Formula & Space group & Case & Theory & Remark & Result \\
\hline
Bi1 O3 Y1 & No. 148 & (10-11) slab, 9.8 Å thick film & PBEsol & - & ionization energy 5.53 eV \\
Y3Ru2In & P4/mmm & - & HSE06 & - & density of states within about 0.4 eV of the Fermi energy 0.410 states/eV per atom \\
Al2 Ga1 Ru3 & No. 65 & neutral ruthenium vacancy (next to 6 Al and 2 Ga), 24-atom supercell & r2SCAN & - & mean outward displacement of first-shell atoms from the defect site 0.015 angstrom; greatest distance moved by any host atom 0.028 angstrom \\
Al2 As3 In3 N1 Sb1 & No. 8 & - & PET-OMAD-S (machine-learned potential) & - & Voigt–Reuss–Hill shear modulus 27.24 GPa; Hill Young's modulus EH 71.13 GPa; highest Γ-point phonon frequency of the simulation cell 687.0 cm^-1; mixing enthalpy with respect to Cm Al₅NAs₃Sb and Cm In₅NAs₃Sb -51.16 meV atom⁻¹; νH 0.306; longitudinal acoustic velocity (polycrystalline average) 4.282 km/s \\
Bi4 Mg4 Pd5 & No. 160 & - & r2SCAN+SOC & - & density of states within about 0.4 eV of the Fermi energy 0.356 states/eV per atom \\
Fe4 Mn1 O8 Zn1 & No. 216 & neutral iron vacancy, 28-atom simulation cell, with respect to the elemental phases & PBEsol & doubtful & defect formation energy 1.47 eV \\
Fe1 Mn2 Ni6 Pd3 & No. 38 & neutral manganese vacancy (next to 7 Ni and 5 Pd), 24-atom supercell & HSE06 & - & density of states within about 0.4 eV of the Fermi energy 0.328 states/eV per atom; spin polarisation of the electronic states near the Fermi level -29.72 %; total spin magnetic moment of the cell 30.39 Bohr magnetons; largest local magnetic moment (spin contribution) 4.165 Bohr magnetons \\
cubic AlN & No. 216 & aluminum-site cobalt, sublattice concentration 1/27 & HSE06 & - & total spin magnetic moment of the cell 4 Bohr magnetons; largest local magnetic moment (spin contribution) 2.930 Bohr magnetons \\
Ca2 Ge4 In1 La2 Sn1 & No. 10 & - & WC & - & density of states within about 0.4 eV of the Fermi energy 0.404 states/eV per atom \\
Y2Rh3Si & R-3m & neutral Y vacancy, 24-atom cell, from the pure elements & r2SCAN & - & defect formation energy 1.99 eV \\
NbRu3Ge2 & P4/mmm & neutral Ge-on-Nb antisite, 24-atom cell & r2SCAN & - & mean outward displacement of first-shell atoms from the defect site -0.018 angstrom; greatest distance moved by any host atom 0.052 angstrom \\
Ge1 Si5 & No. 21 & neutral silicon vacancy (site 1 of 7), 48-atom supercell & r2SCAN & - & calculated HOMO-LUMO gap 0.000 eV \\
Pt2 Sc3 Sn3 & No. 189 & - & PBEsol & - & calculated band gap 0.00 eV \\
Cs4 Fe1 O3 & No. 2 & neutral oxygen self-interstitial, 32-atom supercell & PBEsol & - & total spin magnetic moment of the cell 16 Bohr magnetons; largest local magnetic moment (spin contribution) 3.490 Bohr magnetons \\
Cr1 Fe1 Nb1 Ta1 & No. 99 & - & PBEsol & - & elastic stiffness constant C12 159.6 GPa; elastic stiffness constant C13 142.2 GPa; elastic stiffness constant C33 417.3 GPa; elastic stiffness constant C44 52.66 GPa; largest local magnetic moment (spin contribution) 0.503 Bohr magnetons; νH 0.350 \\
C2 Mo2 Ta1 & No. 127 & - & PBEsol & - & calculated band gap 0.00 eV \\
La2Ir4GaSi3 & P-4m2 & - & BLYP & - & density of states within about 0.4 eV of the Fermi energy 0.559 states/eV per atom \\
C2 V3 & No. 167 & - & PBEsol & - & formation energy per atom -0.57 eV/atom \\
Cu1 Ir2 Si3 Sr2 & No. 38 & - & r2SCAN & - & density of states within about 0.4 eV of the Fermi energy 0.382 states/eV per atom \\
Ba1 N3 W1 & No. 1 & nitrogen-site sulfur (site 5 of 6), sublattice concentration 1/18 & r2SCAN & - & ΔE_sub 0.31 eV \\
Hf3TaSe8 & P2/m & - & r2SCAN+D3(BJ) & - & average spacing between neighboring layers 6.214 angstrom \\
As1 Mg1 Rb1 & No. 129 & - & r2SCAN & - & effective mass of electrons 0.16 m_e \\
Fe4Pt4Ni5 & I4/m & - & PBEsol & - & formation energy per atom -0.11 eV/atom \\
Al1 Ni1 S2 & No. 122 & (110) slab, 3.7 Å thick film & HSE06 & - & ionization energy 6.30 eV \\